Compound  Space group  System  Functional  Remark  Result
gas-phase ligand exchange RuCp2 + AlCl3 → RuCpCl + AlCpCl2  -  -  r²SCAN-D4//ωB97X-D3(BJ)  not checked against measurements  relative enthalpy ΔH of the singlet TS in step 1 of 2 at 298 K (separated reactants as zero) 50.6 kJ mol⁻¹
amorphous indium zinc oxide with an atomic In:Zn ratio of 5:1  -  Zn atom (bonded to 5 O at 1.93 to 2.41 Å), undefected host, quenched structure no. 1  DFT-r2SCAN  such values missed their lab check; a learned potential made the glass  C_Q(⁶⁷Zn) 30.6 MHz; quadrupolar asymmetry parameter η$_Q$ 0.82
osmium silicide OsSi  No. 221  Si_Os-V_Os pair  DFT-r2SCAN  this method missed its lab check on diffusion in compounds; its lowest form is 2 × Os vacancy plus Si interstitial; uses lower magnetic states in which it wasn't relaxed  E$_f$,eff (300 °C, stoichiometric composition) 3.39 eV
MgF$_2$(110)  -  reaction Mg* + 2 F* + SiH4(g) → Mg vacancy + MgHF(g) + SiH3F(g) at a top Mg atom (originally bonded to 5 F), 1.58 nm² supercell  r²SCAN+rVV10  this method missed its lab check on which materials etch  energy change of the overall reaction per etched atom 6.72 eV
gas-phase ion-pair formation e⁻ + MoCp(CO)(NO) → MoCp(NO)⁻ + CO⁺ + e⁻  -  -  ωB97M-V//ωB97X-D3(BJ)  not checked against measurements; the double hybrid and the other functionals disagree  thermodynamic energy threshold E$_{thr}$ at 0 K 14.79 eV
low-density a-InGaZnO$_4$ (ρ = 4.75 g/cm³)  -  Ga atom (bonded to 4 O; 3.26 Å from the defect) at interstitial H (charge -1; as a hydroxyl; nearest metals In at 2.5 Å, Zn at 2.5 Å, In at 2.8 Å, Ga at 2.9 Å and In at 3.0 Å)  LAK on r²SCAN geometries  such values missed their lab check; a learned potential made the glass; metals trap two of the electrons, and in HSE06 such forms are almost never as stable as charge +1  ⁷¹Ga quadrupole coupling C_Q (eQV_zz/h) 11.3 MHz
zinc-blende AsGa  -  V$_{\mathrm{Ga}}$-As$_{\mathrm{Ga}}$, charge -1, atom: As with 3 Ga at 2.40 to 2.42 Å, 2.2 Å from the defect  r²SCAN ΔSCF  such values missed their lab check; one k-point can split like atoms by about 0.3 eV  As 3d core-level binding energy shift from the defect-free crystal -0.93 eV; initial-state term of ΔE$_B$(As 3d) (defective minus perfect crystal) -0.92 eV; final-state term of the As 3d CLS (referenced to the defect-free bulk) -0.01 eV
bare (111)-oriented copper surface  -  C atom (bonded to 3 H and C) of intact adsorbed EtCOOH, coverage = 1.14/nm2  r²SCAN ΔSCF on r²SCAN+rVV10 geometries  not checked against measurements; the hole is probably overscreened in this small cell; a charge-transfer final state, so the main line may lie higher  ΔE$_B$(C 1s) relative to C bonded to 3 H and C in C2H5COOH(g), after adding the adsorbate-free surface's work function Φ -0.12 eV; final-state (screening) part of the C 1s shift (relative to C bonded to 3 H and C in gaseous EtCOOH, after adding the adsorbate-free surface's work function) -1.11 eV
amorphous MoO3 with 4.1 OH per nm² (a model of molybdenum's native oxide)  -  reaction MoCl5 → MoCl4* + Cl* at a full inhibitor layer of 3-hexyne (bound by hexyne + H* → C6H11*; 2.7 per nm²), less one molecule per cell,, 1.46 nm² cell  r²SCAN+rVV10  not checked against measurements; a product has no bond to the surface, and might desorb; one patch of a glass that a learned potential made  energy of the adsorbed products relative to the separated reactants -1.54 eV
isolated neutral Zr–Sb diatomic system  -  ΔE = E$_{pair}$ − ΣE_atom, lowest electronic state identified  scalar-relativistic Hartree-Fock  not checked against measurements  pair potential V(r) at r = 0.35 Å 8144.1 eV; pair potential V(r) at r = 0.4 Å 5591.4 eV; pair potential V(r) at r = 0.45 Å 3990.9 eV; pair potential V(r) at r = 0.5 Å 2954.7 eV; pair potential V(r) at r = 0.6 Å 1716.4 eV; pair potential V(r) at r = 0.7 Å 1017.7 eV
the aqueous cleavage of the Si-H bond of SiF3-H by water  -  3 further explicit waters, in pure water, associative path  ωB97M-V/SMD//B3LYP-D4  this method missed its lab check; the change with temperature is unreliable  maximum Gibbs energy rise from the reactants or any minimum to a later transition state at 80 °C 72.7 kJ mol⁻¹; decadic logarithm of the Eyring–Polanyi rate per bond in s⁻¹ at 80 °C in neat water 2.1; maximum Gibbs energy rise from the reactants or any minimum to a later transition state at 160 °C 85.1 kJ mol⁻¹; decadic logarithm of the Eyring–Polanyi rate per bond in s⁻¹ at 160 °C in neat water 2.7
amorphous In-Ga-Zn-O (In:Ga:Zn = 2:1:2)  -  In atom (bonded to 5 O; 2.67 Å from the defect) at interstitial H (charge -1; as H on metal; nearest metals Zn at 1.5 Å, Zn at 1.9 Å, Zn at 2.3 Å, In at 2.7 Å and Zn at 3.3 Å)  DFT-r2SCAN  not checked against measurements; a learned potential made the glass; usually not the lowest form at this charge; includes a lasting rearrangement of the glass; without the cell's charged background, about 0.2 eV higher per unit of positive charge; with the core hole its sign may differ  initial-state ΔBE(In 1s) vs. the In mean in the defect-free film -0.11 eV; In 1s binding energy shift in the initial-state approximation, relative to the same atom without the defect -0.46 eV